DFT results

Nb2Mn(0001) (P-3m1, No. 164) (8.5 Å thick layer) was studied in PBE (remark: doubtful), where its workfunction equals 3.62 eV. Within PBE, the (010) surface of MnP-type PdSi (Pnma) (6.9 Å film) is found to have a workfunction of 4.60 eV. Within PBEsol, ordered Sc0.8Al0.2N(100) (C2/m, No. 12) (4.5 Å thick layer) is found to have a workfunction of 3.54 eV. Within r²SCAN, the (001) surface of RuCoSi2 (P21) (4.6 Å film) is found to have a workfunction of 4.54 eV. NbPS(001) (Immm, No. 71) (6.0 Å thick layer) was studied in r²SCAN, where its workfunction equals 5.17 eV. Ti3N2(0001) (R-3c, No. 167) (7.2 Å thick layer) was studied in BLYP, where its workfunction equals 4.27 eV. NbW4(110) (I4/mmm, No. 139) (9.0 Å thick layer) was studied in PBEsol, where its workfunction equals 4.77 eV. A P substitutional on Se (next to 3 Bi and 3 Sb) in a sheet of GeBiSbSe4 (sublattice concentration 1/16) was studied in PBEsol (remark: doubtful), where its workfunction equals 5.47 eV. Within LDA, the (100) surface of bismuth oxyselenide (Bi2O2Se) (I4/mmm, No. 139) (5.8 Å thick layer) is found to have a workfunction of 4.41 eV. Al2Cu(110) (Immm, No. 71) (4.5 Å thick layer) was studied in PBE, where its workfunction equals 4.27 eV. fcc iridium(110) (4.1 Å thick layer) was studied in PBE, where its workfunction equals 4.82 eV. As measured, it has a work function of 5.42 eV (fcc, single crystal, (110) face, field emission retarding potential). Within PBEsol, HfPdAl(110) (F-43m, No. 216) (10.9 Å thick layer) is found to have a workfunction of 4.08 eV.